{"compound": "V3S5", "space_group": "P1", "method": "r²SCAN", "rate of change of the band gap with pressure [meV/GPa]": -16.5, "calculated band gap volume deformation potential [eV]": 0.90, "calculated direct-gap volume deformation potential a_V [eV]": 1.04, "volume dependence of the magnetic moment, ∂ln m/∂ln V": 2.66, "incompressibility K [GPa]": 54.6}
{"compound": "CaLa2CrO6", "space_group": "P-1", "method": "r2SCAN+U", "rate of change of the band gap with pressure [meV/GPa]": -3.2, "calculated band gap volume deformation potential [eV]": 0.45, "calculated direct-gap volume deformation potential a_V [eV]": 0.39, "volume dependence of the magnetic moment, ∂ln m/∂ln V": 0.36, "incompressibility K [GPa]": 142}
{"compound": "Na3IrH6", "space_group": "Pnma", "method": "r²SCAN", "rate of change of the band gap with pressure [meV/GPa]": 45.6, "calculated band gap volume deformation potential [eV]": -1.44, "calculated direct-gap volume deformation potential a_V [eV]": -1.43, "incompressibility K [GPa]": 31.5}
{"compound": "CuAuIn2Te4", "space_group": "I-4", "method": "r2SCAN+rVV10", "rate of change of the band gap with pressure [meV/GPa]": 61.6, "calculated band gap volume deformation potential [eV]": -3.20, "calculated direct-gap volume deformation potential a_V [eV]": -3.20, "incompressibility K [GPa]": 52.0}
{"compound": "Sc2AlMoO6", "space_group": "R3", "method": "r2SCAN+U", "rate of change of the band gap with pressure [meV/GPa]": -8.7, "calculated band gap volume deformation potential [eV]": 1.75, "calculated direct-gap volume deformation potential a_V [eV]": 1.44, "volume dependence of the magnetic moment, ∂ln m/∂ln V": 0.15, "incompressibility K [GPa]": 202}
{"compound": "TlSe-type TlInS2", "space_group": "I4/mcm", "method": "r2SCAN+rVV10", "rate of change of the band gap with pressure [meV/GPa]": -65.8, "calculated band gap volume deformation potential [eV]": 2.24, "calculated direct-gap volume deformation potential a_V [eV]": 2.24, "incompressibility K [GPa]": 34.1}
{"compound": "Ca2PtH4", "space_group": "Pmmn", "method": "r²SCAN", "rate of change of the band gap with pressure [meV/GPa]": -9.1, "calculated band gap volume deformation potential [eV]": 0.45, "calculated direct-gap volume deformation potential a_V [eV]": 0.59, "incompressibility K [GPa]": 49.0}
{"compound": "ZrGeF6", "space_group": "Cmme", "method": "r2SCAN+rVV10", "rate of change of the band gap with pressure [meV/GPa]": -98.5, "calculated band gap volume deformation potential [eV]": 3.44, "calculated direct-gap volume deformation potential a_V [eV]": 3.44, "incompressibility K [GPa]": 34.9}